r2SCAN run on Mg substituting for Mo at the tetragonal MoSi2(110)/Ti-terminated TiN(111) coincidence interface, solute in place of Mo, 3.5 Å away from the interface plane, areal density one solute per 0.71 nm², 4:9 cell matching, rotation angle 0.1°, TiN in-plane strains of 0.9% and 0.6% (remark: not checked against measurements; an idealized interface, with no sites tried inside the TiN) finished: segregation energy from a substitutional site in bulk MoSi2 (negative if bound) = 0.08 eV